AuNb4P2S20 [C2/c] by HSE => magnitude of the largest Nb magnetic moment within atomic spheres 0.26 Bohr magnetons
Y4MgZn [P4/mmm] by r²SCAN => principal EFG component V$_{zz}$ at the Mg site -0.25 ×10²¹ V/m², absolute value of the nuclear quadrupole coupling constant of magnesium 1.21 MHz, highest nuclear quadrupole resonance frequency of magnesium 0.363 MHz, principal EFG component V$_{zz}$ at the Zn site -1.08 ×10²¹ V/m², absolute value of the nuclear quadrupole coupling constant of zinc 3.18 MHz, highest nuclear quadrupole resonance frequency of zinc 0.954 MHz